Compound; Space group; System; Functional; Remark; Result
reaction Al(acac)(CH3)2* → Al(acac)(CH3)* + CH3* on Co(0001); -; acac: acetylacetonate; rev-vdW-DF2; this method puts whole depositions too far uphill; reaction energy with each species adsorbed separately -0.63 eV
Pca2₁ ZrO2 with 6.25% Al on cation sites, compensated by vacancies on 1.56% of O sites; -; single-domain (111) epitaxial film at +2% in-plane biaxial strain, single Zr30Al2O63 SQS, 1 ∥ long axis, 3 ∥ polarization defined relative to the fluorite phase; LDA; not checked against measurements; "stiffness matrix element C11 285 GPa; stiffness matrix element C22 355 GPa; stiffness matrix element C33 378 GPa; stiffness matrix element C23 121 GPa; stiffness matrix element C13 91 GPa; stiffness matrix element C12 101 GPa"
Mo2C; Pbcn; dissolved Ni, rich limits set by the pure elements or spontaneous vacancies, ignoring other compounds; PBEsol on r2SCAN geometries; "the same calculation in r2SCAN missed its lab check; this route is in doubt"; "equilibrium activation energy for diffusion by the Mo vacancy mechanism, relative to its most stable site (Mo-rich limit) 5.34 eV; equilibrium Ea for Mo-vacancy-assisted diffusion from the ground-state site, C-rich 5.03 eV"
the gas-phase ligand exchange ScBr3 + Si2H6 → ScHBr2 + SiH3SiH2Br; -; -; r2SCAN-D4//ωB97X-D3(BJ); not checked against measurements; heat of reaction ΔH at 298 K 145.6 kJ mol⁻¹